First-principles data

compound	space group	case	theory	remark	substitutional energy [eV]
SrAg8Ga4	P-1	Li substituting for Ag (10-fold site), 1 in 16	HSE06 hybrid DFT	-	-0.45
AgCu2Ga2	P4/mbm	Zn substituting for Cu, 1 in 12	PET-OMAD-S (machine-learned potential)	-	0.38
nickel carbide (Ni3C)	R-3c	N_C center, 1 in 8	MACE-MPA-0 (machine-learned potential)	-	-0.23
SnPt4S7Se3	P3m1	Al_Pt center (site 3 of 4), 1 in 12	HSE06+D3(BJ)	doubtful: it includes the strain energy of another functional's geometry	-1.29
Sb4Te3	C2/m	Sn substituting for Sb (site 4 of 4), 1 in 24	rev-vdW-DF2	doubtful: it includes the strain energy of another functional's geometry	-0.34
purple plague (AuAl2)	-	Rh_Al center, 1 in 32	BEEF-vdW	doubtful: it includes the strain energy of another functional's geometry	0.57
MnCo2Sn	Fm-3m	Fe_Co center, 1 in 16	DFT-LDA	doubtful: it includes the strain energy of another functional's geometry	0.26
Sc4BBi2	I4/mmm	Sn_Bi center, 1 in 10	HSE06 hybrid DFT	-	-0.17
AlTaC2	P3m1	Si_Al center, 1 in 9	GGA-PBEsol	-	0.21
Ca2Rh3Pt	R-3m	Ag substituting for Rh, 1 in 12	DFT-LDA	doubtful: it includes the strain energy of another functional's geometry	0.06
delafossite YCuO2	R-3m	Li_Cu center, 1 in 13	r2SCAN+D3(BJ)	-	-2.11
Pd13Ag3	Amm2	Li substituting for Pd (site 5 of 7), 1 in 26	SevenNet-0 (machine-learned potential)	-	-1.17